First-principles data

optPBE-vdW run on Be3ZnTeS3 (R3m) finished: heat of formation = -0.88 eV per atom
PBEsol+DMFT run on MnO4Ti (P21/c), P_O defect (next to 1 Mn and 2 Ti), 1 out of 24 finished: maximum long-time d-shell magnetic moment in the paramagnetic phase = 3.909 μ_B, highest instantaneous on-site magnetic moment of the d electrons = 3.998 μ_B
HSE run on In5TaTi6(010) slab (Cmmm), 13.1 Å thick layer finished: density of states N(E) averaged over approximately E_F ± 0.2 eV = 0.808 states/eV per atom
SevenNet-0 (machine-learned potential) run on Al2As3In3P2 (Imm2), As_i[0] defect, 30-site supercell, all Δμ = 0 relative to the elemental phases finished: defect formation enthalpy ΔH_f = 1.75 eV
HSE06+D3 run on Sc4Se3Te3 (C2/m) finished: length of lattice vector a = 6.892 Å, cell parameter along the b axis = 3.985 Å, c lattice constant = 19.99 Å, calculated density = 4.869 g/cc, average nearest-neighbor distance ⟨d_NN⟩ = 2.757 Å, Te–neighbour distance averaged over the 3 closest atoms = 2.882 Å
HSE run on Mo8Ta3W (P1) finished: density of states N(E) averaged over approximately E_F ± 0.4 eV = 0.374 states/eV per atom
MACE-MPA-0 (machine-learned potential) run on Ag2BGaO4 (I-4) finished: G_Hill = 31.49 GPa, Young's modulus (Voigt–Reuss–Hill average) = 87.15 GPa, second-order elastic constant C11 = 179.8 GPa, second-order elastic constant C12 = 108.2 GPa, second-order elastic constant C13 = 106.0 GPa, second-order elastic constant C33 = 139.1 GPa
GGA-PBEsol run on C7Nb2Ta3V2 (R3m), O_C defect (site 3 of 7), O doping level: 14.3% finished: density of states N(E) averaged over approximately E_F ± 0.4 eV = 0.471 states/eV per atom